## MgZnMnF6 (space group P-31c)
r2SCAN+SOC results
MAE density: -0.14 MJ/m³
magnetocrystalline anisotropy energy: -0.093 meV per magnetic atom

## Sr5Pt2Au (space group I4/mcm)
r2SCAN meta-GGA results
hyperbolic spectral bandwidth Δ(ħω): 0.00 eV
average interband ε₂ between 800 and 2500 nm: 26